Computed values

Formula; Method; Remark; Result
ZrS2(0001)/AgAlS2(101), lattice match 2; r2SCAN+rVV10; -; "work per unit area to separate the interface into two free surfaces 0.277 J m⁻²; minimum interfacial distance 2.62 Å; interfacial dipole -0.415 eV"
K(111)/Y3TaO7(110); r2SCAN+rVV10; this method failed a lab check: work of separation; work per unit area to separate the interface into two free surfaces 0.599 J m⁻²
Al4C3(0001)/BaF2(111); r2SCAN+rVV10; -; "work per unit area to separate the interface into two free surfaces 0.568 J m⁻²; minimum interfacial distance 1.93 Å; interfacial dipole 1.40 eV"
polar orthorhombic ZrO2(100)/BaHBr(001); r2SCAN+rVV10; -; "work per unit area to separate the interface into two free surfaces 0.325 J m⁻²; minimum interfacial distance 2.86 Å; interfacial dipole 0.223 eV"
V2AlC(0001)/Nb3B2(110); r2SCAN+rVV10; -; "work per unit area to separate the interface into two free surfaces 5.27 J m⁻²; minimum interfacial distance 2.02 Å; contact potential V_c 0.0739 eV"
P4/nmm BaZrN2(001) on Pm-3m SrTiO3(100); r2SCAN+rVV10; -; "work per unit area to separate the interface into two free surfaces 1.36 J m⁻²; minimum interfacial distance 1.92 Å; interfacial dipole -2.67 eV"
CuCrO2(1-102)/KZnF3(100); r2SCAN+rVV10; -; "work per unit area to separate the interface into two free surfaces 1.50 J m⁻²; minimum interfacial distance 1.91 Å; interfacial dipole 0.910 eV"
Au(111)/CaMgC2O6(21-34); r2SCAN+rVV10; this method failed a lab check: work of separation; work per unit area to separate the interface into two free surfaces 0.528 J m⁻²
ZrTe3(001)/Ba2MgWO6(110); r2SCAN+rVV10; this method failed a lab check: work of separation; work per unit area to separate the interface into two free surfaces 0.406 J m⁻²
Na(110)/LaPt2(100), lattice match 2; r2SCAN+rVV10; -; "work per unit area to separate the interface into two free surfaces 1.25 J m⁻²; minimum interfacial distance 2.78 Å; contact potential V_c -1.08 eV"
Ca3AsN(100)/SrTiO3(110); r2SCAN+rVV10; -; "work per unit area to separate the interface into two free surfaces 0.947 J m⁻²; minimum interfacial distance 2.17 Å; interfacial dipole -1.73 eV"
Fe(110)/Hf(0001), lattice match 2; r2SCAN+rVV10; -; "work per unit area to separate the interface into two free surfaces 4.60 J m⁻²; minimum interfacial distance 2.52 Å; contact potential V_c 0.329 eV"